Simulation summary

r2SCAN meta-GGA run on low-density a-InGaZnO4 (ρ = 5.53 g/cm³), O atom (bonded to 3 In; 3.87 Å from the defect) at an O vacancy (charge 0; the missing O was bonded to 2 Ga and 3 Zn; nearest metals Zn at 1.7 Å, Ga at 1.7 Å, Ga at 2.3 Å, Zn at 2.4 Å and Zn at 2.5 Å) (remark: not checked against measurements; a learned potential made the glass; with the core hole its sign may differ) finished: initial-state O 1s core-level binding energy shift relative to the O average in the defect-free film = -0.02 eV, initial-state chemical shift of the O 1s XPS binding energy from the same atom's defect-free value = -0.04 eV